## CrTeI (space group R3m), (11-20) surface
r2SCAN+rVV10 results
surface energy σ: 0.69 J/m^2

## TiSnSi (space group Pm)
r2SCAN results
enthalpy of formation: -0.45 eV per atom

## Ti2Ni3Bi3 (space group P4/m)
r2SCAN+rVV10 results
enthalpy of formation: -0.19 eV per atom

## Nb3MnP4 (space group P6_3/mmc)
r2SCAN+rVV10 results
net spin moment: 0.00 Bohr magnetons per atom

## BaYZrPdAu (space group P4/nmm)
r2SCAN results
volume per atom: 25.9 Å³ per atom

## CsRb2I2 (space group P4/nmm)
rev-vdW-DF2 results
volume per atom: 61.6 Å³ per atom

## Y2Fe3Ir (space group P6_3/mmc)
r2SCAN results
volume per atom: 17.2 Å³ per atom

## PbBeF6 (space group P-1)
r2SCAN results
volume per atom: 13.1 Å³ per atom

## TbFe2SiC (space group Cmcm)
r2SCAN results
crystal density: 7.58 g/cm3
energy above the lowest-energy combination of other phases: -16 meV/atom
N(EF): 0.35 per eV per atom

## Na2PtZrO5 (space group Pnma)
r2SCAN results
net spin moment: 0.00 Bohr magnetons per atom

## CuAl2PN4 (space group I-42m)
r2SCAN results
average sound velocity vm: 5.82 km/s
highest acoustic velocity v_max over all propagation directions: 10.14 km/s
minimum sound velocity over all directions: 4.18 km/s
acoustic impedance Z (polycrystal): 40.2 MRayl
Cahill minimum thermal conductivity κ_min at room temperature: 1.61 W m-1 K-1

## ordered Cs0.25K0.5Li0.25Ge0.5Si0.5 (space group Pnma), start: r²SCAN
GW (G0W0@r2SCAN) results
calculated Eg: 2.39 eV

## LiLa7Fe6C14 (space group Amm2)
r2SCAN results
maximum local magnetic moment: 2.01 Bohr magnetons
net magnetization: 0.00 T
magnitude of the spin polarization at the Fermi level: 0.00 %
lowest energy among non-FM spin configurations, referenced to FM: -60 meV per magnetic atom

## CrSiTeO7 (space group P21/c)
r2SCAN+rVV10 results
volume per atom: 10.4 Å³ per atom

## Fe4Ru7PdSn4 (space group P-43m)
r2SCAN results
maximum local magnetic moment: 3.38 Bohr magnetons
net magnetization: 0.89 T
magnitude of the spin polarization at the Fermi level: 33 %
lowest energy among non-FM spin configurations, referenced to FM: 199 meV per magnetic atom

## ordered In0.25Ga0.75Sb (space group I-42m)
r2SCAN+rVV10 results
enthalpy of formation: -0.20 eV per atom

## Nb4MnC4 (space group I4/m)
r2SCAN results
net spin moment: 0.00 Bohr magnetons per atom

## Cu5O4F (space group P1)
HSE06 results
volume per atom: 11.2 Å³ per atom

## Al3TiO5N (space group P1)
r2SCAN results
crystal density: 4.08 g/cm3
energy above the lowest-energy combination of other phases: 109 meV/atom
cohesion energy: 6.37 eV per atom

## YZnGaO4 (space group P4/nbm)
r2SCAN results
crystal density: 5.34 g/cm3
energy above the lowest-energy combination of other phases: 299 meV/atom
cohesion energy: 5.16 eV per atom

## Ta2CoB2 (space group Immm), (011) surface
r2SCAN results
work function Φ: 3.82 eV

## BaWC2 (space group P4/nmm)
r2SCAN+rVV10 results
enthalpy of formation: 0.06 eV per atom

## SrTa2H7 (space group I41md), (213) surface
r2SCAN results
surface energy σ: 0.80 J/m^2

## Cr3IrS6 (space group R-3)
r2SCAN results
enthalpy of formation: -0.87 eV per atom